HSE06 run on MoPd2Ag in P4/mmm, pressure: 16 GPa finished: mean density of states in a window of roughly ±0.2 eV centred on E_F = 0.382 states/eV per atom, spin polarisation near the Fermi level = 82.73 %, largest local spin magnetic moment μ_spin = 2.510 μ_B
r2SCAN run on Mo3Sb in Pm-3n finished: lattice parameter a = 5.095 Å, theoretical density = 10.29 g/cc, mean nearest-neighbour (NN) spacing = 2.623 Å, shortest Sb–X distance (X in the first shell) = 2.848 Å, longest center-to-vertex distance in the Sb coordination polyhedron = 2.848 Å
PBEsol+DMFT run on Co2HfSi2 in I4/mmm finished: calculated band gap = 0.00 eV
LDA run on GaS in P63/mmc, started as NiAs type finished: Fermi-surface average of v_F = 7.505 10⁵ m/s
B3PW91 run on Ag2HgSnS2Se2 in C2 finished: calculated band gap = 0.94 eV
r2SCAN+D3(BJ) run on TaW3S4Se4 in Imm2 finished: lattice parameter a = 3.273 Å, b lattice parameter = 25.41 Å, c = 5.664 Å, theoretical density = 8.296 g/cc, mean nearest-neighbour (NN) spacing = 2.456 Å, shortest S–X distance (X in the first shell) = 2.409 Å
PET-OMAD-S (machine-learned potential) run on Pd6AlSb in Amm2 finished: B_0 = 170 GPa
MACE-MPA-0 (machine-learned potential) run on Sr2MgGa3 in Cm finished: enthalpy of formation = -0.40 eV/atom
PBEsol run on Hf2Zr5C3N4 in R3m, at 8 GPa finished: mean density of states in a window of roughly ±0.4 eV centred on E_F = 0.238 states/eV per atom
r2SCAN run on Cs2AuBi in Cmcm, +3% biaxial strain in the (100) plane, other dimensions held finished: strain energy per atom = 7.437 meV/atom, average in-plane normal stress (+ tensile, − compressive) = 0.865 GPa
PBE+U run on Ag2Ni3TaO8 in R-3m finished: magnetization M = 0.21 μB/atom
r2SCAN run on Ag2C2N2TeSe in P3m1 finished: enthalpy of formation = 0.33 eV/atom